DFT results

[B3LYP-D4/C-PCM with 12 explicit outer waters] [B(H3SiO4)2(OH)] species in an aqueous medium, trigonal planar, singlet, ligand bound by 2 O, protonated at O ×6; ligand, in any protonation state: silicate: avg. d(B–O_ligand) = 1.370 Å, mean B–O(hydroxido) bond length = 1.365 Å, hydrogen-bond number NHB (donor: solute, acceptor: outer waters) = 6, total number of HBs accepted from the outer solvating waters = 5